First-principles data

According to r²SCAN+rVV10 + SOC, an adatom of Ti on free-standing monolayer phosphorene (remark: the same atoms are lower as another defect; such values missed their lab check) has an ε(+1/0) − E<sub>v</sub> of 0.29 eV, an E<sub>c</sub> − ε(+1/0) of 0.74 eV and a defect level ε(+1/0) with respect to the vacuum level of -4.90 eV.
According to r²SCAN ΔSCF, a Ga atom (neighbours O at 1.80, 1.84, 1.88 and 1.88 Å; nearest metal Zn at 2.83 Å; 2.07 Å from the defect) at an O vacancy (charge +2; the missing O was bonded to 3 In and 1 Ga; nearest metals Ga at 2.1 Å, In at 2.5 Å, In at 2.5 Å, In at 2.7 Å and In at 3.3 Å) in a-In–Ga–Zn–O with cation ratio In:Ga:Zn = 3:1:1 (remark: not checked against measurements; a learned potential made the glass; without the cell's charged background, about 0.2 eV higher per unit of positive charge) has a Ga 2p XPS binding energy shift vs. the mean over Ga atoms in the defect-free film of 0.33 eV.
At the RPBE//rev-vdW-DF2 level, the surface reaction CH<sub>3</sub>C(C)CH<sub>3</sub>_ads → CH<sub>3</sub>C(C)CH<sub>2</sub>_ads + H_ads on single-crystal Ru(10-15) shows an intrinsic activation energy of the surface step, from the adsorbed reactant of 0.06 eV.
At the optB88-vdW//rev-vdW-DF2 level, amidinate ligand transfer to the Al/Ni-terminated NiAl(110) surface (AlH<sub>2</sub>(Me-amd)* → AlH<sub>2</sub>* + Me-amd*) (Me-amd: N,N'-dimethylacetamidinate) (remark: this method puts whole depositions too far uphill) shows a ΔE<sub>r</sub> (each adsorbed species calculated separately) of 0.51 eV.
According to transition-state theory with Eckart tunneling on ωB97M-V//ωB97X-D3(BJ), the gas-phase ligand-exchange reaction SnCl<sub>4</sub> + SiH<sub>2</sub>I<sub>2</sub> → SnCl<sub>3</sub>I + SiH<sub>2</sub>ClI (remark: not checked against measurements) has a log10 k at 100 °C (high-pressure limit, k in cm³ molecule⁻¹ s⁻¹) of -29.3, a log10 k at 200 °C (high-pressure limit, k in cm³ molecule⁻¹ s⁻¹) of -26.2, a log10 k at 300 °C (high-pressure limit, k in cm³ molecule⁻¹ s⁻¹) of -24.2 and a log10 k at 400 °C (high-pressure limit, k in cm³ molecule⁻¹ s⁻¹) of -22.8.
At the rev-vdW-DF2//r²SCAN+rVV10 level, atomic H adsorbed on GaAs(110), with one OH on each top Ga and one H on each top As (coverage 0.74 per nm², reacted: OH2 (with OH from the surface, unbound)) (remark: not checked against measurements; the surface is metastable, as it has a lower form; other products may be lower) shows a reaction energy for chemisorption from the gas, with reaction at the surface (negative = exothermic) of -1.75 eV.
At the DD-PBE0 on HSE06 geometries level, a gallium vacancy neighboring germanium on the gallium site (VGa–GeGa) in alpha-GaN (charge +1, spin 3/2, about C1 symmetry, nucleus: Ga with 4 N at 1.92 to 1.97 Å, 5.18 Å from the atom with the most spin) (remark: the ground state is unsure; the isotropic part lacks core polarization) shows an isotropic hf interaction constant a of ⁶⁹Ga of -35.7 MHz and a b(⁶⁹Ga) (axial hf term, A∥ = a + 2b) of -0.42 MHz.
According to r²SCAN + T-matrix and Boltzmann transport, cobalt on the carbon site (CoC) in 4H-SiC (4H polytype, Co displaced from the quasi-cubic C site into a vacancy-interstitial-like configuration, q = -1, defect density 1e20 cm^-3, without phonon-carrier scattering) (remark: this method missed its lab check on dopants that give free carriers; the defect's scattering is probably a little low) has a lattice thermal conductivity perpendicular to the c axis at 300 K of 150 W/m-K and a lattice contribution to the thermal conductivity in the c direction at 300 K of 142 W/m-K.
According to r²SCAN+rVV10, an M-phase (P21/c) HfO<sub>2</sub> (010) film with 6 layers of metal ions and vacuum on both sides (in-plane lattice constants optimized, areas taken before relaxation, unpassivated) (remark: not checked against measurements) has a mean nearest-neighbor cation–anion distance in cation layer 1 from the surface (two-face average) of 2.069 angstrom, a mean nearest-neighbor cation–anion distance in cation layer 2 from the surface (two-face average) of 2.120 angstrom and a mean nearest-neighbor cation–anion distance in cation layer 3 from the surface (two-face average) of 2.114 angstrom.
At the r2SCAN meta-GGA level, an O vacancy with added 2 H near the interface of SiO2 on the polar faces of 4H-SiC (0.9 Å into the amorphous SiO2 from interface 1, the Si face, (0001), of 4H-SiC against SiO2) (remark: one site in one model; one charge is only metastable; the same calculation in HSE06 missed its lab check) shows a +1/0 CTL referenced to the 4H-SiC VBM of -0.68 eV.
According to DFT (PBEsol), Cl substituting for Si at the coincidence interface of C54 TiSi2(001) with Ti-terminated TiN(111) (one solute atom per 1.38 nm², matched at 7:19 surface cells, rotated by 4.2°, TiN strained by -3.1% and -3.6%, with a the shortest axis and c the longest) (remark: the same calculation in r2SCAN missed its lab check; an idealized interface, with no sites tried inside the TiN; the host has moments that may be an artifact; the interface was relaxed in a higher electronic state; the fracture surfaces are metastable; the conductor would break within itself first) has a change in Griffith work of interfacial separation per solute atom (Rice-Wang, negative if embrittling), solute on the TiN fracture surface of -2.42 eV.
At the harmonic transition-state theory on optB88-vdW//rev-vdW-DF2 level, the reaction Mo(N(CH3)2)3(NH2)* → Mo(N(CH3)2)2(NH2)* + N(CH3)2* on Mo/N-terminated β-Mo2N(001) (remark: the same calculation in rev-vdW-DF2 missed its lab check on barriers; the barrier may be too low, as DFT didn't follow the whole path) shows a log10 of the forward rate coefficient in s⁻¹ at 200 °C of 4.8, a log10 of the forward rate coefficient in s⁻¹ at 300 °C of 6.0, a log10 of the forward rate coefficient in s⁻¹ at 400 °C of 6.9 and a 300 °C reverse rate constant per site at unit coverages, log10(k/s⁻¹) of 3.3.
At the PBEsol on rescaled r²SCAN geometries level, the V_Si–H complex in IrSi (Pnma, No. 62) (H neighboring 2 Ir, incl. Si vacancy formation, μ_H from H<sub>2</sub>(g), μ_Si from pure Si) (remark: not checked against measurements) shows a solution energy E<sub>sol</sub> excluding zero-point energy of 2.92 eV and an impurity solution energy after r2SCAN zero-point correction of 2.99 eV.
At the HSE06 (relaxed in HSE06) level, amorphous Ga-Zn-O (Ga:Zn = 1:5) containing one interstitial O<sub>2</sub> molecule (adjacent to a void, where the charge 0 state is a triplet O<sub>2</sub> molecule with one O bound to Zn (2.38 Å) and one bound to no metal) (remark: a learned potential made the glass; not checked against measurements, and a related check on crystals missed; one site in one model; includes a lasting rearrangement of the glass) shows an effective Hubbard correlation energy U of the defect of 0.51 eV.
At the binary-encounter-Bethe (BEB) theory on Hartree-Fock orbitals with an ωB97M-V threshold level, gaseous SnS2 (name: tin disulfide) (remark: not checked against measurements) shows an electron energy at the peak of the ionisation cross section of 56 eV.
According to r2SCAN meta-GGA, the V_Nb–O complex in NbAl<sub>3</sub> (I4/mmm, No. 139) (O at a site neighboring 4 Al) has an O Bader charge of -1.86 e and an O Bader volume of 14.1 Å^3.